Calculated properties

## GeO9V3 (space group Cc, No. 9)
r²SCAN+U results
effective density of states in the valence band at room temperature: 2.5e+20 cm^-3
energy separation to the next valence band of the same spin: 0.06 eV
absolute energy difference between the majority- and minority-spin VBMs: 2.11 eV

## Cr5KSe8 (space group C2/m, No. 12)
DFT (r2SCAN) results
effective density of states in the valence band at room temperature: 6.4e+19 cm^-3
energy separation to the next valence band of the same spin: 0.05 eV
absolute energy difference between the majority- and minority-spin VBMs: 0.31 eV

## CrSnO4 (space group P21/c)
r²SCAN+U results
effective density of states in the valence band at room temperature: 1.4e+20 cm^-3
energy separation to the next valence band of the same spin: 0.00 eV
absolute energy difference between the majority- and minority-spin VBMs: 0.45 eV

## BaF4MoO (space group Pbcm, No. 57)
r²SCAN+U results
effective density of states in the valence band at room temperature: 4.5e+20 cm^-3
energy separation to the next valence band of the same spin: 0.00 eV
absolute energy difference between the majority- and minority-spin VBMs: 2.71 eV

## GeNi2O6Pb (space group R3, No. 146)
r²SCAN+U results
effective density of states in the valence band at room temperature: 1.3e+21 cm^-3
energy separation to the next valence band of the same spin: 0.00 eV
absolute energy difference between the majority- and minority-spin VBMs: 0.07 eV

## Cl6Fr2NaNp (space group Fm-3m, No. 225)
r²SCAN+rVV10 results
effective density of states in the valence band at room temperature: 1.6e+21 cm^-3
energy separation to the next valence band of the same spin: 0.00 eV
absolute energy difference between the majority- and minority-spin VBMs: 2.89 eV

## AlCrUO6 (space group P-31c)
r²SCAN+U results
effective density of states in the valence band at room temperature: 5.8e+20 cm^-3
energy separation to the next valence band of the same spin: 0.00 eV
absolute energy difference between the majority- and minority-spin VBMs: 0.79 eV

## ZnPuF6·3H2O (space group C2/c, No. 15)
DFT (r2SCAN) results
effective density of states in the valence band at room temperature: 9.1e+20 cm^-3
energy separation to the next valence band of the same spin: 0.00 eV
absolute energy difference between the majority- and minority-spin VBMs: 0.84 eV

## Cr2MoO8Pa (space group C2, No. 5)
r²SCAN+U results
effective density of states in the valence band at room temperature: 1.1e+20 cm^-3
energy separation to the next valence band of the same spin: 0.33 eV
absolute energy difference between the majority- and minority-spin VBMs: 1.20 eV

## VSbSe3 (space group Pnma)
r²SCAN+rVV10 results
effective density of states in the valence band at room temperature: 1.2e+19 cm^-3
energy separation to the next valence band of the same spin: 0.09 eV
absolute energy difference between the majority- and minority-spin VBMs: 0.39 eV

## Ca2LiPuS4 (space group P2/m, No. 10)
DFT (r2SCAN) results
effective density of states in the valence band at room temperature: 2.6e+19 cm^-3
energy separation to the next valence band of the same spin: 0.14 eV
absolute energy difference between the majority- and minority-spin VBMs: 1.29 eV

## Cr2O7Zn2 (space group Cm, No. 8)
r²SCAN+U results
effective density of states in the valence band at room temperature: 6.8e+19 cm^-3
energy separation to the next valence band of the same spin: 0.70 eV
absolute energy difference between the majority- and minority-spin VBMs: 1.16 eV

## F6IrSr (space group Fm-3m, No. 225)
DFT (r2SCAN) results
effective density of states in the valence band at room temperature: 1.4e+21 cm^-3
energy separation to the next valence band of the same spin: 0.00 eV
absolute energy difference between the majority- and minority-spin VBMs: 0.26 eV

## CrO4RbSr (space group P21/m, No. 11)
r²SCAN+U results
effective density of states in the valence band at room temperature: 6.1e+20 cm^-3
energy separation to the next valence band of the same spin: 0.05 eV
absolute energy difference between the majority- and minority-spin VBMs: 2.40 eV

## Co2Mn3O8 (space group Pmn21)
r²SCAN+U results
effective density of states in the valence band at room temperature: 5.4e+20 cm^-3
energy separation to the next valence band of the same spin: 0.00 eV
absolute energy difference between the majority- and minority-spin VBMs: 0.13 eV

## Na2Ti3Cl8 (space group C2/m)
r²SCAN+U results
effective density of states in the valence band at room temperature: 5.3e+20 cm^-3
energy separation to the next valence band of the same spin: 0.03 eV
absolute energy difference between the majority- and minority-spin VBMs: 0.09 eV